Calculated properties

NaIrHgH6 (F-43m) by r²SCAN => magnetic moment 0.00 μB per atom